Calculated properties

[r2SCAN-L] Hf2NbVN4 (P3m1), C substituting for N (next to 3 Nb and 3 V), 1 in 16: electronic density of states near the Fermi level (within about 0.4 eV) = 0.366 states/eV per atom
[r²SCAN] MgIn2VO6 (R3) (remark: doubtful: the cell's symmetry or starting geometry may have kept it from a lower structure): electronic density of states near the Fermi level (within about 0.4 eV) = 0.264 states/eV per atom, spin polarization near E_F = 99.99 %
[HSE] Rh1 Ta4 V3 (P4/mmm): electronic density of states near the Fermi level (within about 0.4 eV) = 0.863 states/eV per atom
[r²SCAN] N1 Si3 Ti5 (P6_3/mcm), neutral oxygen at an interstitial site, 36-atom supercell: electronic density of states near the Fermi level (within about 0.4 eV) = 0.472 states/eV per atom
[r2SCAN+rVV10] Co2PtPdSi2 (P4mm), Fe substituting for Co, 25% Fe: electronic density of states near the Fermi level (within about 0.4 eV) = 0.471 states/eV per atom, spin polarization near E_F = -55.43 %, total spin moment m_s of the cell = 4.148 μ_B, highest spin magnetic moment among all atomic sites = 2.702 μ_B
[GGA-PBEsol] In5N3As2 (R-3m), P substituting for N (site 1 of 2), 11.1% P (remark: doubtful: the cells may differ in a second way, such as a distortion that only some of them made, so their differences needn't come from the stated change): electronic density of states near the Fermi level (within about 0.4 eV) = 0.270 states/eV per atom
[HSE] Al1 Au1 Lu1 (P31m): electronic density of states near the Fermi level (within about 0.4 eV) = 0.395 states/eV per atom
[LDA] 1T-vanadium disulfide, tin atom occupying a sulfur lattice site, sublattice concentration 1/18: electronic density of states near the Fermi level (within about 0.4 eV) = 0.746 states/eV per atom, spin polarization near E_F = 0.31 %, total spin moment m_s of the cell = 4.417 μ_B, highest spin magnetic moment among all atomic sites = 1.141 μ_B
[r²SCAN] Ba2 Li1 O6 Ru1 (Fm-3m), strontium atom occupying a barium lattice site, sublattice concentration 1/8: electronic density of states near the Fermi level (within about 0.4 eV) = 0.375 states/eV per atom, spin polarization near E_F = 73.06 %, total spin moment m_s of the cell = 3.963 μ_B, highest spin magnetic moment among all atomic sites = 0.606 μ_B
[r²SCAN] As1 Pt8 Sc2 (P4/mmm): electronic density of states near the Fermi level (within about 0.4 eV) = 0.393 states/eV per atom
[OFR2] C2 Mg1 S1 Sc4 (P-6m2), neutral sulfur-on-carbon antisite defect, 32-atom supercell: electronic density of states near the Fermi level (within about 0.4 eV) = 0.511 states/eV per atom
[rev-vdW-DF2] PdTe2 (P-3m1), Cd substituting for Pd, 16.7% Cd: electronic density of states near the Fermi level (within about 0.4 eV) = 0.509 states/eV per atom
[GGA-PBEsol] VCrFe2 (F-43m): electronic density of states near the Fermi level (within about 0.4 eV) = 1.065 states/eV per atom, spin polarization near E_F = 23.76 %, highest spin magnetic moment among all atomic sites = 1.832 μ_B
[HSE] Hf1 Os1 P1 (P31m), neutral osmium-on-hafnium antisite defect, 27-atom supercell: electronic density of states near the Fermi level (within about 0.4 eV) = 0.253 states/eV per atom
[LDA] Al6 Co2 Cu2 Hf6 Pd1 Rh1 (P-6) (remark: doubtful: the average over energy may be far from the value at the Fermi level itself, and can even change the other way): electronic density of states near the Fermi level (within about 0.4 eV) = 0.415 states/eV per atom
[GGA-PBEsol] NaCl-type manganese mononitride, lead atom occupying a manganese lattice site, sublattice concentration 1/16 (remark: not the ground state): electronic density of states near the Fermi level (within about 0.4 eV) = 0.606 states/eV per atom, spin polarization near E_F = -5.28 %, highest spin magnetic moment among all atomic sites = 2.573 μ_B
[GGA-PBEsol] LuCrO4 (I41/amd), neutral Lu vacancy, 36-atom cell: electronic density of states near the Fermi level (within about 0.4 eV) = 0.414 states/eV per atom, spin polarization near E_F = 51.00 %, total spin moment m_s of the cell = 2.855 μ_B, highest spin magnetic moment among all atomic sites = 0.836 μ_B
[r²SCAN] W2N3 (ditungsten trinitride), sulfur atom occupying a nitrogen lattice site (3-fold site) in a sheet, sublattice concentration 1/21: electronic density of states near the Fermi level (within about 0.4 eV) = 0.286 states/eV per atom
[r²SCAN] Ca6In2O (Fm-3m) (remark: doubtful): electronic density of states near the Fermi level (within about 0.4 eV) = 0.666 states/eV per atom
[rVV10] Hf2ZrSn2Se10 (P-1), Br substituting for Se (next to 1 Hf and 2 Sn), 1 in 20: electronic density of states near the Fermi level (within about 0.4 eV) = 0.250 states/eV per atom
[GGA-PBEsol] Ru1 Sn1 U1 (P31m), neutral ruthenium vacancy (next to 6 Sn and 3 U), 27-atom supercell: electronic density of states near the Fermi level (within about 0.4 eV) = 1.925 states/eV per atom, spin polarization near E_F = 59.61 %, total spin moment m_s of the cell = 13.07 μ_B, highest spin magnetic moment among all atomic sites = 1.542 μ_B
[GGA-PBEsol] Lu5 Tl3 (P6_3/mcm), neutral oxygen at an interstitial site, 32-atom supercell: electronic density of states near the Fermi level (within about 0.4 eV) = 0.871 states/eV per atom
[r2SCAN+SOC] Ca2Pd9Bi (P4/mmm), Zn substituting for Pd (site 1 of 4), 1 in 18: electronic density of states near the Fermi level (within about 0.4 eV) = 0.553 states/eV per atom
[OFR2] Al4 Cu1 La2 Pd3 (P-4m2): electronic density of states near the Fermi level (within about 0.4 eV) = 0.712 states/eV per atom